## second transition state in the aqueous oxidation of the Si-Si bond of Si(OH)3-SiH2CH3 (a cluster model of carbon-doped silicon) by H2O2, 3 further explicit waters, etchant at 1 mol/L, multistep oxidation; at this point: Si-O forms, Si-Si breaks, O-O breaks and H transfer
ωB97M-V/SMD//B3LYP-D4 results
Si-Si Wiberg bond order (bond to the leaving group): 0.66
charge of the central Si in Knizia's intrinsic atomic orbital scheme: 1.59 e
IAO charge on the leaving Si: 0.55 e

## first transition state in the aqueous cleavage of the Si-Si bond of SiH2-SiH2 in the ring SiH2(SiH2)5 (a cluster model of amorphous silicon) by F⁻, 3 further explicit waters, etchant at 1 mol/L, associative path; at this point: Si-F forms
ωB97M-V/SMD//B3LYP-D4 results
Si-Si Wiberg bond order (bond to the leaving group): 0.98
charge of the central Si in Knizia's intrinsic atomic orbital scheme: 0.42 e
IAO charge on the leaving Si: 0.19 e
Wiberg index for the partially formed Si-F bond: 0.18

## the second transition state in the aqueous oxidation of the Si-Si bond of Si(SiH3)F2-SiH3 (a cluster model of silicon) by HO2⁻, 1 further explicit water, etchant at 1 mol/L, multistep oxidation; at this point: Si-O forms and Si-O breaks
ωB97M-V/SMD//B3LYP-D4 results
Si-Si Wiberg bond order (bond to the leaving group): 0.93
charge of the central Si in Knizia's intrinsic atomic orbital scheme: 1.14 e
IAO charge on the leaving Si: 0.38 e